Simulation summary

DFT (LDA) run on Ge3Si2C (space group #156), neutral C on the Ge site (next to 3 Ge and 1 Si), 24-atom simulation cell, with respect to the elemental phases (remark: doubtful: it includes the strain energy of another functional's geometry) finished: defect formation energy = 1.0 eV
DFT-PBEsol run on MgRbSb (space group #129) (remark: without LO-TO splitting) finished: top optical phonon = 259 cm⁻¹
DFT-PBEsol run on NaInSi2O6 (space group C2/c), (001) surface, 10.3 Å film finished: theoretical band gap = 1.3 eV
DFT (LDA) run on Al3Ga4As7 (space group #5), neutral vacant Ga site (site 1 of 2), 28-atom simulation cell, with respect to the elemental phases (remark: doubtful: it includes the strain energy of another functional's geometry) finished: defect formation energy = 3.8 eV
r2SCAN+D3(BJ)-ATM run on ordered Mg0.2Zn0.8Sc (space group #123) finished: volume = 19 Å³ per atom
DFT-HSE06 run on (010)-oriented SnPbSTe surface (space group #8), 8.6 Å slab finished: ionization potential = 4.8 eV
PET-OMat-S (machine-learned potential) run on CuHf3 (space group #123) finished: shear modulus (Hill average) = 55.82 GPa, Young's modulus (Hill average) = 144.2 GPa, elastic constant C11 = 187.2 GPa, elastic constant C12 = 71.32 GPa, elastic constant C13 = 88.62 GPa, elastic constant C33 = 164.7 GPa
PET-MAD-S 1.6+D3(BJ) (machine-learned potential) run on CuAuF6 (space group #148) finished: volume = 13 Å³ per atom
r2SCAN+SOC run on ZrHf2C2 (space group #166), N at the C position, 1 of 14 replaced finished: density of states within about 0.4 eV of the Fermi level = 0.462 states/eV per atom
r2SCAN+D3(BJ)-ATM+SOC run on anorpiment (As2S3) (space group P-1), Zn substituting for As (site 1 of 4), 1 in 16 finished: substitution energy = 0.4 eV
EAM (force field) run on (110)-oriented CuAg2 surface (space group #129), 8.0 Å slab finished: surface energy = 1.1 J/m²
HISS run on V5Ru2Fe (space group I4/mmm), (100) surface, 8.3 Å film finished: density of states within about 0.2 eV of the Fermi level = 0.543 states/eV per atom
DFT-r2SCAN run on PbYb (space group #123), neutral vacant Yb site, 32-atom supercell finished: mean outward shift of the defect site's first shell of neighbours = -0.066 Å, largest shift of a host atom = 0.208 Å
LAK run on SnInAg3AuNi6 (space group #156) (remark: doubtful: it includes the strain energy of another functional's geometry) finished: energy of formation = 0.2 eV per atom
DFT (LDA) run on Si4C (space group Imm2), neutral Si vacancy (site 3 of 5), 30-atom cell finished: density of states within about 0.4 eV of the Fermi level = 0.092 states/eV per atom
r2SCAN+SOC run on Ti2Te3 (space group R-3), neutral Ti vacancy (8-fold site), 30-atom cell, Te-rich (remark: doubtful: it includes the strain energy of another functional's geometry) finished: defect formation energy = -1.0 eV